formula, space group, theory, result
SrCaAg2Sb2, P-3m1, r2SCAN+rVV10, per-atom electron population of the occupied Ag(4d) states 9.9; VBM-referenced center of mass of the occupied Ag 4d partial DOS -5.65 eV; per-atom electron population of the occupied Sb(5s) states 1.7; VBM-referenced center of mass of the occupied Sb 5s partial DOS -10.05 eV; per-atom electron population of the occupied Sb(5p) states 4.6; VBM-referenced center of mass of the occupied Sb 5p partial DOS -2.90 eV
AgGa3(BO3)4, R32, r2SCAN, per-atom electron population of the occupied Ag(4d) states 9.4; occupied Ag 4d band center relative to the Fermi level -2.58 eV; per-atom electron population of the occupied Ga(4s) states 0.5; occupied Ga 4s band center relative to the Fermi level -6.86 eV; per-atom electron population of the occupied Ga(4p) states 0.8; occupied Ga 4p band center relative to the Fermi level -4.67 eV
alpha-Nb3Br8, -, r2SCAN+rVV10, per-atom electron population of the occupied Nb(4d) states 4.0; VBM-referenced center of mass of the occupied Nb 4d partial DOS -3.01 eV; per-atom electron population of the occupied Br(4p) states 5.2; VBM-referenced center of mass of the occupied Br 4p partial DOS -4.23 eV
Ba2CuGa3Al4, P-4m2, r2SCAN, per-atom electron population of the occupied Ba(5p) states 5.9; occupied Ba 5p band center relative to the Fermi level -13.32 eV; per-atom electron population of the occupied Cu(3d) states 9.7; occupied Cu 3d band center relative to the Fermi level -3.00 eV; per-atom electron population of the occupied Ga(4s) states 1.1; occupied Ga 4s band center relative to the Fermi level -6.51 eV
Mg4NiRh, P4/mmm, r2SCAN, per-atom electron population of the occupied Ni(3d) states 9.1; occupied Ni 3d band center relative to the Fermi level -1.75 eV; per-atom electron population of the occupied Rh(4d) states 9.0; occupied Rh 4d band center relative to the Fermi level -2.09 eV
K3Tl3ZrO8, R-3m, r2SCAN, per-atom electron population of the occupied K(3p) states 5.9; VBM-referenced center of mass of the occupied K 3p partial DOS -12.21 eV; per-atom electron population of the occupied Tl(6s) states 0.8; VBM-referenced center of mass of the occupied Tl 6s partial DOS -5.08 eV; per-atom electron population of the occupied Tl(6p) states 0.7; VBM-referenced center of mass of the occupied Tl 6p partial DOS -2.63 eV
LaNiRh2, R-3m, r2SCAN, per-atom electron population of the occupied La(5d) states 2.3; occupied La 5d band center relative to the Fermi level -2.57 eV; per-atom electron population of the occupied La(4f) states 0.2; occupied La 4f band center relative to the Fermi level -1.73 eV; per-atom electron population of the occupied Ni(3d) states 8.8; occupied Ni 3d band center relative to the Fermi level -1.60 eV
ScCrAl5, P4/mmm, r2SCAN, per-atom electron population of the occupied Sc(3d) states 2.1; occupied Sc 3d band center relative to the Fermi level -2.16 eV; per-atom electron population of the occupied Cr(3d) states 5.3; occupied Cr 3d band center relative to the Fermi level -2.18 eV; per-atom electron population of the occupied Al(3p) states 2.2; occupied Al 3p band center relative to the Fermi level -3.39 eV
Tl2PbZrSe4, C2/c, r2SCAN+rVV10, per-atom electron population of the occupied Tl(6s) states 1.9; VBM-referenced center of mass of the occupied Tl 6s partial DOS -5.05 eV; per-atom electron population of the occupied Tl(6p) states 1.0; per-atom electron population of the occupied Pb(6s) states 1.9; VBM-referenced center of mass of the occupied Pb 6s partial DOS -7.61 eV; per-atom electron population of the occupied Pb(6p) states 1.6
C12H24Al2F12N24Zn3, R-3, r2SCAN+rVV10, per-atom electron population of the occupied N(2p) states 3.8; VBM-referenced center of mass of the occupied N 2p partial DOS -5.37 eV; per-atom electron population of the occupied H(1s) states 0.5; VBM-referenced center of mass of the occupied H 1s partial DOS -7.91 eV; per-atom electron population of the occupied F(2p) states 5.7; VBM-referenced center of mass of the occupied F 2p partial DOS -3.63 eV
Na5LaW4O16, I41/a, r2SCAN, per-atom electron population of the occupied O(2p) states 4.8; VBM-referenced center of mass of the occupied O 2p partial DOS -1.72 eV
Ca4AlTi3Si4O19F, P-1, r2SCAN, per-atom electron population of the occupied Al(3p) states 0.6; VBM-referenced center of mass of the occupied Al 3p partial DOS -4.80 eV; per-atom electron population of the occupied Ti(3d) states 1.9; VBM-referenced center of mass of the occupied Ti 3d partial DOS -3.02 eV; per-atom electron population of the occupied Si(3p) states 0.9; VBM-referenced center of mass of the occupied Si 3p partial DOS -3.96 eV
Ti4NbZn, C2/m, r2SCAN, per-atom electron population of the occupied Ti(3d) states 3.0; occupied Ti 3d band center relative to the Fermi level -1.21 eV; per-atom electron population of the occupied Nb(4d) states 4.7; occupied Nb 4d band center relative to the Fermi level -1.60 eV; per-atom electron population of the occupied Zn(3d) states 9.9; occupied Zn 3d band center relative to the Fermi level -7.00 eV
La5Mg4In4, I4/m, r2SCAN, per-atom electron population of the occupied In(5p) states 2.8; occupied In 5p band center relative to the Fermi level -1.45 eV
MgIrTlH6, P312, r2SCAN, per-atom electron population of the occupied H(1s) states 1.3; VBM-referenced center of mass of the occupied H 1s partial DOS -3.18 eV
C2H6NaO3PSe, P21/c, r2SCAN+rVV10, per-atom electron population of the occupied O(2p) states 4.8; VBM-referenced center of mass of the occupied O 2p partial DOS -3.50 eV; per-atom electron population of the occupied Se(4p) states 4.2; VBM-referenced center of mass of the occupied Se 4p partial DOS -1.76 eV
WPd2Pt3, P2/m, r2SCAN, per-atom electron population of the occupied W(5d) states 4.8; occupied W 5d band center relative to the Fermi level -3.52 eV; per-atom electron population of the occupied Pd(4d) states 9.2; occupied Pd 4d band center relative to the Fermi level -2.97 eV; per-atom electron population of the occupied Pt(5d) states 8.9; occupied Pt 5d band center relative to the Fermi level -3.71 eV
La2(CN2)3, R-3c, r2SCAN, per-atom electron population of the occupied N(2p) states 3.8; VBM-referenced center of mass of the occupied N 2p partial DOS -2.61 eV
Y3Rh4As4, Immm, r2SCAN, per-atom electron population of the occupied Y(4d) states 2.2; per-atom electron population of the occupied Rh(4d) states 8.3; occupied Rh 4d band center relative to the Fermi level -2.68 eV; per-atom electron population of the occupied As(4s) states 1.5; occupied As 4s band center relative to the Fermi level -11.97 eV; per-atom electron population of the occupied As(4p) states 3.6
Ho3ScO6, R-3, r2SCAN, per-atom electron population of the occupied Ho(5d) states 1.2; VBM-referenced center of mass of the occupied Ho 5d partial DOS -2.03 eV; per-atom electron population of the occupied Sc(3d) states 1.2; VBM-referenced center of mass of the occupied Sc 3d partial DOS -2.02 eV; per-atom electron population of the occupied O(2p) states 4.9; VBM-referenced center of mass of the occupied O 2p partial DOS -1.46 eV
La3Cu2In3, P-62m, r2SCAN, per-atom electron population of the occupied In(5s) states 1.2; occupied In 5s band center relative to the Fermi level -5.45 eV; per-atom electron population of the occupied In(5p) states 2.1; occupied In 5p band center relative to the Fermi level -1.87 eV
Sr2GeO4, Pnma, r2SCAN, per-atom electron population of the occupied Ge(4s) states 0.5; VBM-referenced center of mass of the occupied Ge 4s partial DOS -5.86 eV; per-atom electron population of the occupied Ge(4p) states 1.0; VBM-referenced center of mass of the occupied Ge 4p partial DOS -3.11 eV; per-atom electron population of the occupied O(2p) states 5.2; VBM-referenced center of mass of the occupied O 2p partial DOS -1.43 eV
La5Y11O24, P1, r2SCAN, per-atom electron population of the occupied O(2p) states 4.9; VBM-referenced center of mass of the occupied O 2p partial DOS -1.38 eV
Ag4SeF3, I4/mmm, r2SCAN, per-atom electron population of the occupied Ag(4d) states 9.8; occupied Ag 4d band center relative to the Fermi level -2.64 eV; per-atom electron population of the occupied Se(4p) states 4.7; occupied Se 4p band center relative to the Fermi level -3.08 eV; per-atom electron population of the occupied F(2p) states 5.7; occupied F 2p band center relative to the Fermi level -4.16 eV